Calculated properties

compound	space group	system	experimental value	functional	remark	energy of formation [eV/atom]
tetragonal BaSrCa2Ti4O12	I4/mmm	-	-	PBE	-	-3.09
Re3MoS5Se3	Pm	-	-	PBE+D3(BJ)	-	-0.47
orthorhombic InGaN2	Pmc21	-	-	PBE	doubtful: it includes the strain energy of another functional's geometry	-0.16
rhombohedral Hg2Zn2Se2TeS	R3m	-	-	LDA	doubtful: it includes the strain energy of another functional's geometry	-0.34
β-InGaO3	-	-	-	LAK	doubtful: it includes the strain energy of another functional's geometry	-2.12
monoclinic Mo4S3Te2Se3	Pm	-	-	PET-OMat-S (machine-learned potential)	doubtful: it includes the strain energy of another functional's geometry	-0.64
trigonal Rb2SnF6	P-3m1	-	-	RPBE	doubtful: it includes the strain energy of another functional's geometry	-2.65
monoclinic Cd3Hg2S2Te3	Cm	-	-	r2SCAN	doubtful: it includes the strain energy of another functional's geometry	-0.43
monoclinic HfTiZrNbO8	P2	-	-	SevenNet-l3i5 (machine-learned potential)	-	-3.06
Zr2HfNbO8	I-42m	-	-	PBE	-	-3.16
TiO2	P3221	-	TiO2 (phase not stated): formation enthalpy -944.7 kJ/mol (298 K)	LDA	-	-3.17
CdMg3SeTe3	Pmm2	-	-	PBEsol	-	-0.77
monoclinic Ti2WSi3Ge3	C2	-	-	PBEsol	-	-0.46
HfWVIrO8	Pmmm	-	-	PBE	doubtful: it includes the strain energy of another functional's geometry	-2.02
orthorhombic HfMoP2	Imm2	-	-	PBEsol	-	-1.01
AlPS3	-	two-dimensional (2D) nanosheet	-	MACE-MPA-0 (machine-learned potential)	-	-0.58
tetragonal CsRbPdHgI6	I-4m2	-	-	PET-OMat-S (machine-learned potential)	-	-0.89
WMoS4	Pmmn	-	-	LDA	doubtful: it includes the strain energy of another functional's geometry	-1.06
PdSe2	Pa-3	-	-	PBE	doubtful: it includes the strain energy of another functional's geometry	-0.22
MgZnCdO3	Cm	-	-	PBEsol	-	-1.73
orthorhombic TaGe2	Fddd	-	-	PBEsol	-	-0.28
TiAsTe	Immm	-	-	LDA	doubtful: it includes the strain energy of another functional's geometry	-0.78
rhombohedral Y2Sc5N7	R-3m	-	-	PBEsol	-	-1.99
orthorhombic SrCu2O3	Cmmm	-	-	LDA	doubtful: it includes the strain energy of another functional's geometry	-1.63